{"formula": "Hf2Zr2CN", "sg": "Cmmm", "xc": "r2SCAN", "unit-cell parameter a [Å]": 7.578, "unit cell dimension b [Å]": 7.708, "c-axis lattice parameter [Å]": 3.331, "crystal density [g/cc]": 9.650, "mean nearest-neighbor separation [Å]": 2.260, "smallest interatomic separation [Å]": 2.240}
{"formula": "Nb3V8Ru", "sg": "R3m", "case": "Ta_Nb (next to 3 Nb, 1 Ru and 12 V), doped with 16.7% tantalum", "xc": "r2SCAN", "unit-cell parameter a [Å]": 5.002, "c-axis lattice parameter [Å]": 24.32, "mean distance between the dopant and its 16 nearest neighbours [Å]": 2.966, "ΔV/V (per-atom volumes) [%]": -0.147}
{"formula": "Cs2Cd2SnTe4", "sg": "C2/m", "xc": "HSE06", "unit-cell parameter a [Å]": 17.41, "unit cell dimension b [Å]": 4.712, "c-axis lattice parameter [Å]": 9.019, "crystal density [g/cc]": 5.296, "mean nearest-neighbor separation [Å]": 3.104, "conventional-cell β [deg]": 108.4}
{"formula": "alpha-Ga2O3", "case": "H_O, sublattice concentration 1/24", "xc": "r2SCAN", "unit-cell parameter a [Å]": 5.015, "c-axis lattice parameter [Å]": 13.50, "mean distance between the dopant and its 4 nearest neighbours [Å]": 2.133, "ΔV/V (per-atom volumes) [%]": 1.474}
{"formula": "MgInBi", "sg": "Pnma", "xc": "r2SCAN", "unit-cell parameter a [Å]": 8.102, "unit cell dimension b [Å]": 5.011, "c-axis lattice parameter [Å]": 8.432}
{"formula": "AlB6N4P3", "sg": "R3m", "xc": "r2SCAN", "unit-cell parameter a [Å]": 2.946, "c-axis lattice parameter [Å]": 50.79}
{"formula": "GeSb3Se6", "sg": "P1", "xc": "rVV10", "unit-cell parameter a [Å]": 6.961, "unit cell dimension b [Å]": 6.962, "c-axis lattice parameter [Å]": 8.376}
{"formula": "Nb3Si2", "sg": "P4/mbm", "case": "Sr_Nb (6-fold site), sublattice concentration 1/18", "xc": "r2SCAN", "unit-cell parameter a [Å]": 6.777, "c-axis lattice parameter [Å]": 3.559, "mean distance between the dopant and its 6 nearest neighbours [Å]": 2.791, "ΔV/V (per-atom volumes) [%]": 2.882}
{"formula": "TaCoCuAl", "sg": "P4mm", "case": "Fe_Co, sublattice concentration 1/8", "xc": "r2SCAN", "unit-cell parameter a [Å]": 2.819, "c-axis lattice parameter [Å]": 6.616, "mean distance between the dopant and its 13 nearest neighbours [Å]": 2.658, "ΔV/V (per-atom volumes) [%]": 0.143}
{"formula": "Cu2GeS3", "sg": "Cm", "case": "Pd substituting for Ge, 1 in 5", "xc": "r2SCAN", "unit-cell parameter a [Å]": 6.481, "unit cell dimension b [Å]": 11.04, "c-axis lattice parameter [Å]": 3.751, "mean distance between the dopant and its 4 nearest neighbours [Å]": 2.349, "ΔV/V (per-atom volumes) [%]": -0.302}
{"formula": "CoB2O4", "sg": "C2/c", "case": "Sb substituting for Co, 12.5% Sb", "xc": "HSE06", "remark": "not the ground state", "unit-cell parameter a [Å]": 9.551, "unit cell dimension b [Å]": 5.659, "c-axis lattice parameter [Å]": 4.430, "mean distance between the dopant and its 6 nearest neighbours [Å]": 2.277, "ΔV/V (per-atom volumes) [%]": 2.940}
{"formula": "Ti4MoC5", "sg": "R-3m", "case": "W_Ti (site 1 of 2), sublattice concentration 1/16", "xc": "r2SCAN", "unit-cell parameter a [Å]": 3.056, "c-axis lattice parameter [Å]": 37.63, "mean distance between the dopant and its 6 nearest neighbours [Å]": 2.155, "ΔV/V (per-atom volumes) [%]": -0.064}
{"formula": "V2CS2", "sg": "R-3m", "xc": "r2SCAN+D3(BJ)", "unit-cell parameter a [Å]": 3.047, "c-axis lattice parameter [Å]": 25.14}
{"formula": "Ga2AlN2As", "sg": "Pm", "xc": "r2SCAN", "unit-cell parameter a [Å]": 5.961, "unit cell dimension b [Å]": 3.437, "c-axis lattice parameter [Å]": 8.431}
{"formula": "SrNiO3", "sg": "Pm-3m", "case": "Zn_Ni, sublattice concentration 1/8", "xc": "r2SCAN", "unit-cell parameter a [Å]": 3.817, "mean distance between the dopant and its 6 nearest neighbours [Å]": 1.989, "ΔV/V (per-atom volumes) [%]": 1.232}
{"formula": "LaYOs4", "sg": "F-43m", "case": "Zr substituting for Y, 1 in 4", "xc": "r2SCAN", "unit-cell parameter a [Å]": 7.624, "mean distance between the dopant and its 16 nearest neighbours [Å]": 3.160, "ΔV/V (per-atom volumes) [%]": -0.745}
{"formula": "CaCo6As4", "sg": "P-6m2", "case": "Ir_Co (11-fold site), sublattice concentration 1/18", "xc": "r2SCAN", "unit-cell parameter a [Å]": 6.790, "c-axis lattice parameter [Å]": 3.634, "mean distance between the dopant and its 11 nearest neighbours [Å]": 2.642, "ΔV/V (per-atom volumes) [%]": 1.273}
{"formula": "stannite-type Cu2CdSnSe4", "case": "Ru_Cu, sublattice concentration 1/8", "xc": "r2SCAN", "unit-cell parameter a [Å]": 5.895, "c-axis lattice parameter [Å]": 11.40, "mean distance between the dopant and its 4 nearest neighbours [Å]": 2.394, "ΔV/V (per-atom volumes) [%]": 0.781}
{"formula": "Sc3P2Bi", "sg": "P6_3/mmc", "xc": "r2SCAN", "unit-cell parameter a [Å]": 3.828, "c-axis lattice parameter [Å]": 20.05}
{"formula": "CsPo", "sg": "P6_3/mmc", "xc": "r2SCAN", "unit-cell parameter a [Å]": 6.316, "c-axis lattice parameter [Å]": 6.447, "crystal density [g/cc]": 5.098, "mean nearest-neighbor separation [Å]": 3.605, "smallest interatomic separation [Å]": 3.223}
{"formula": "orthorhombic V2O5", "sg": "Pmmn", "expt.": "a = 11.52 Å (oP14, on the paper's own axes)", "xc": "r2SCAN", "unit-cell parameter a [Å]": 3.549, "unit cell dimension b [Å]": 11.59}
{"formula": "CaMg3Al8", "sg": "P3m1", "case": "Ga substituting for Al (site 4 of 4), 1 in 24", "xc": "r2SCAN", "unit-cell parameter a [Å]": 5.489, "c-axis lattice parameter [Å]": 8.763, "mean distance between the dopant and its 12 nearest neighbours [Å]": 2.953, "ΔV/V (per-atom volumes) [%]": -0.120}
{"formula": "InSb2Se3", "sg": "P-3m1", "xc": "r2SCAN+D3(BJ)", "unit-cell parameter a [Å]": 4.050, "c-axis lattice parameter [Å]": 23.12}
{"formula": "MgLa2O4", "sg": "Cmce", "xc": "r2SCAN", "unit-cell parameter a [Å]": 5.510, "unit cell dimension b [Å]": 12.47, "c-axis lattice parameter [Å]": 5.600}
{"formula": "Ag3TiF7", "sg": "R3m", "xc": "r2SCAN", "unit-cell parameter a [Å]": 7.198, "c-axis lattice parameter [Å]": 9.720}
{"formula": "φ-AgIn2", "expt.": "a = 6.883, c = 5.615 Å (CuAl2 type)", "xc": "r2SCAN", "remark": "doubtful: the k-mesh, or the interpolation on it, may be too coarse", "unit-cell parameter a [Å]": 6.923, "c-axis lattice parameter [Å]": 5.608}
{"formula": "Na3HgF6", "sg": "R3", "case": "Au_Hg, sublattice concentration 1/4", "xc": "r2SCAN", "unit-cell parameter a [Å]": 5.738, "c-axis lattice parameter [Å]": 15.16, "mean distance between the dopant and its 6 nearest neighbours [Å]": 1.918, "ΔV/V (per-atom volumes) [%]": 1.012}
{"formula": "RuPSe", "sg": "P2_1/c", "expt.": "density 7.14 g/cm³ (arsenopyrite type, 298 K, X-ray density)", "xc": "r2SCAN", "unit-cell parameter a [Å]": 5.936, "unit cell dimension b [Å]": 5.949, "c-axis lattice parameter [Å]": 6.016, "crystal density [g/cc]": 7.116, "mean nearest-neighbor separation [Å]": 2.393, "conventional-cell β [deg]": 112.0}
{"formula": "Y4ZrSi3", "sg": "P-31m", "case": "Hf_Zr, sublattice concentration 1/4", "xc": "r2SCAN", "unit-cell parameter a [Å]": 8.331, "c-axis lattice parameter [Å]": 6.223, "mean distance between the dopant and its 8 nearest neighbours [Å]": 2.937, "ΔV/V (per-atom volumes) [%]": -0.331}
{"formula": "α-AgGaO2", "sg": "R-3m", "case": "Hg substituting for Ag, 7.69% Hg", "xc": "r2SCAN", "unit-cell parameter a [Å]": 2.986, "c-axis lattice parameter [Å]": 18.74, "mean distance between the dopant and its 2 nearest neighbours [Å]": 2.219, "ΔV/V (per-atom volumes) [%]": 0.804}
{"formula": "HfPtSi", "sg": "Pnma", "case": "Cu_Si, sublattice concentration 1/8", "xc": "r2SCAN", "unit-cell parameter a [Å]": 6.541, "unit cell dimension b [Å]": 3.891, "c-axis lattice parameter [Å]": 7.554, "mean distance between the dopant and its 9 nearest neighbours [Å]": 2.654, "ΔV/V (per-atom volumes) [%]": 0.147}
{"formula": "geikielite (MgTiO3)", "sg": "R-3", "case": "Ga_Ti, sublattice concentration 1/8", "xc": "r2SCAN", "unit-cell parameter a [Å]": 5.051, "c-axis lattice parameter [Å]": 13.90, "mean distance between the dopant and its 6 nearest neighbours [Å]": 2.002, "ΔV/V (per-atom volumes) [%]": 0.038}